| formula | symmetry | system | theory | result |
|---|---|---|---|---|
| cubic Sc6LuGaO | F-43m | - | rMS-RPBEl | electronic density of states near the Fermi level (within about 0.2 eV) 0.731 states/eV per atom |
| monoclinic AgCu2Sn4 | C2/m | - | HSE06 hybrid DFT | electronic density of states near the Fermi level (within about 0.2 eV) 0.326 states/eV per atom |
| LaIrSbO6 | P312 | -3% biaxial strain in the (0001) plane | DFT-LDA | electronic density of states near the Fermi level (within about 0.2 eV) 0.699 states/eV per atom; spin polarization near the Fermi level -51.63 %; max. atomic spin moment ms 0.497 μ_B |
| inverse Heusler Mn2CoGe | F-43m | -1.5% biaxial strain in the (001) plane | PBEsol+SOC | electronic density of states near the Fermi level (within about 0.2 eV) 0.805 states/eV per atom; max. atomic spin moment ms 2.608 μ_B; largest orbital moment magnitude on any atom 0.024 μ_B |
| D019 V3Sn | - | biaxially strained by -1% in the (0001) plane | SG4 | electronic density of states near the Fermi level (within about 0.2 eV) 1.375 states/eV per atom; strain energy Es 2.975 meV atom⁻¹; average of the two in-plane principal stresses (tension taken as positive) -3.000 GPa |
| monoclinic Ca2V2N3 | C2/m | - | DFT-LDA | electronic density of states near the Fermi level (within about 0.2 eV) 0.374 states/eV per atom |
| monoclinic YLiGa | C2/m | - | r²SCAN+rVV10 | electronic density of states near the Fermi level (within about 0.2 eV) 0.457 states/eV per atom |
| rhombohedral GaB4As3P2 | R3m | - | HSE06 hybrid DFT | electronic density of states near the Fermi level (within about 0.2 eV) 0.064 states/eV per atom |